Simulation summary

According to DFT-PBEsol, diffusion of the interstitial H along the Σ5 (310)[001] symmetric tilt grain boundary in rock-salt TiN (remark: not checked against measurements) has a migration energy along [001] of 1.00 eV, a migration energy along [1-30] of 1.25 eV, a lowest-direction migration energy relative to bulk of 0.70 eV and a migration barrier in the easiest direction minus the bulk's, plus the segregation energy of -1.63 eV.
According to ωB97M-V without VV10//ωB97X-D3(BJ), gaseous GeMe3(dmae) (name: (2-dimethylaminoethoxy)trimethylgermane) (remark: not checked against measurements) has an average static electronic dipole polarizability of 19.5 Å³.
According to HSE06 on r²SCAN geometries, an O atom (bonded to 2 In and 1 Ga; to 3 In and 1 Ga without the defect; 2.48 Å from the defect) at an O vacancy (charge +2; the missing O was bonded to 4 In; nearest metals In at 2.0 Å, In at 2.2 Å, In at 2.3 Å, In at 3.0 Å and Ga at 3.2 Å) in a-InGaO (In:Ga = 3:1) (remark: such values missed their lab check; a learned potential made the glass) has a C_Q (e²qQ/h) of ¹⁷O of 4.14 MHz.
At the ωB97M-V//ωB97X-D3(BJ) level, the gas-phase DEA reaction CuCl(PF3) + e⁻ → Cu(PF3) + Cl⁻ (remark: not checked against measurements) shows a reaction threshold energy from thermochemistry at 0 K of 1.41 eV.